[LDA] CaMnO6Si2 (space group R-3, rhombohedral), -2% [11-20] uniaxial strain: maximum local spin moment = 4.553 μ_B
[r²SCAN] Co2GaHf (space group P4/mmm, tetragonal), under biaxial strain of -3% in the (001) plane: strain along the (001) plane normal = 3.311 %
[PBEsol] CrNaS4Ti (space group Cm, monoclinic), under an applied pressure of 10 GPa: min. optical phonon freq. at Γ (imag. as negative) = 121.4 1/cm
[r2SCAN+SOC] CsAgPo (space group P4/nmm): mean atomic volume = 38.9 A^3/atom
[r²SCAN] RbNaSe (space group P4/nmm): E_form = -1.31 eV per atom
[HSE06] Lu2O7Si2 (space group C2/m, monoclinic): E_form = -3.40 eV per atom
[MACE-MPA-0+D3(BJ) (machine-learned potential)] BaO6Se2Sr (space group R-3, rhombohedral): E_form = -2.05 eV per atom
[HSE06] Ag2AuCl6K3 (space group C2/m, monoclinic) (remark: doubtful: it includes the strain energy of another functional's geometry): mixing enthalpy with respect to C2/m KAuCl2 and C2/m KAgCl2 = -1.768 meV atom⁻¹
[PBEsol] CN2Ti3 (space group P-3m1, trigonal): resistivity ρ at 300 K = 14.9 μΩ cm
[HSE06] CaTiPd2 (space group P4/mmm): DOS within ~0.2 eV of E_F = 0.550 states/eV per atom
[HSEsol] CsBaCO3F (space group P-6m2), on the lattice of CsSrCO3F: theoretical band gap = 6.20 eV
[r²SCAN] NiSi2Zr (space group P4mm, tetragonal): resistivity ρ at 300 K = 24.8 μΩ cm